Simulation summary

The reaction HF(g) → HF(surface, split or whole) on TiO2-ended tetragonal SrTiO3(001) after HF adsorption at 14.9 per nm² on the bare surface (1.21 nm² cell) was studied in rev-vdW-DF2//r2SCAN+rVV10 (remark: not checked against measurements; a rebuilt layer, which a real surface needn't reach), where its integral reaction energy at this coverage, averaged from zero coverage equals -1.29 eV and its ΔEr averaged over the coverage interval starting at 9.9 nm⁻² and ending at this coverage equals -0.88 eV. Within RPBE//r2SCAN+rVV10, the reaction H2O(g) → O(surface) + H2(g) on 4H-SiC(000-1), with one H on each top C atom, after adsorbing 1.0 O per nm² (0.98 nm² cell) (remark: r2SCAN+rVV10 missed its lab check on metals; a rebuilt layer, which a real surface needn't reach; on the hexagonally stacked one of this polytype's two terraces) is found to have an integral reaction energy at this coverage, averaged from zero coverage of 0.82 eV. Within HSE06//r2SCAN+rVV10, the reaction 1/2 F2(g) → F(surface) on Si(111), each top Si atom capped by one F, after adsorption of 10.4 F nm⁻² (1.15 nm² cell) (remark: r2SCAN+rVV10 missed its lab check on metals; a rebuilt layer, which a real surface needn't reach) is found to have an integral reaction energy at this coverage, averaged from zero coverage of -3.92 eV and a ΔEr averaged over the coverage interval starting at 6.9 nm⁻² and ending at this coverage of -4.21 eV. Within r2SCAN+rVV10, the reaction O(surface) + Br2(g) → 2 Br(surface) + 1/2 O2(g) on pristine rutile SnO2(110) after substitution of 2 Br for each of 3.1 O/nm² (1.29 nm² cell) (remark: not checked against measurements; sensitive to the slab's thickness) is found to have an integral reaction energy at this coverage, averaged from zero coverage of -0.78 eV. Within r2SCAN+rVV10, the reaction O(g) → O(surface) on Ge(100)-(2×1) whose dimer atoms each bear one H, after 12.5 O per nm² have adsorbed (1.28 nm² cell) (remark: this method missed its lab check on metals; a rebuilt layer, which a real surface needn't reach) is found to have an integral reaction energy at this coverage, averaged from zero coverage of -5.57 eV. The reaction F(g) → F(surface) on initially bare Rh(100), after adsorbing 13.9 F per nm² (1.15 nm² cell) was studied in r2SCAN+rVV10 (remark: this method missed its lab check; its electronic state is in doubt), where its integral reaction energy at this coverage, averaged from zero coverage equals -3.65 eV. Within r2SCAN+rVV10, the reaction 1/2 Cl2(g) → Cl(surface) on Cl/Au(100) with 5.9 Cl atoms nm⁻² adsorbed on the originally clean surface (1.34 nm² cell) (remark: this method missed its lab check) is found to have an integral reaction energy at this coverage, averaged from zero coverage of -1.49 eV and a ΔEr averaged over the coverage interval starting at 3.0 nm⁻² and ending at this coverage of -1.39 eV. The reaction O(surface) + Cl2(g) → 2 Cl(surface) + 1/2 O2(g) on initially clean α-Al2O3(0001) after 1:2 replacement of oxygen by chlorine (2.9 O nm⁻² replaced) (1.37 nm² cell) was studied in HSE06//r2SCAN+rVV10 (remark: not checked against measurements; a rebuilt layer, which a real surface needn't reach), where its integral reaction energy at this coverage, averaged from zero coverage equals -0.95 eV.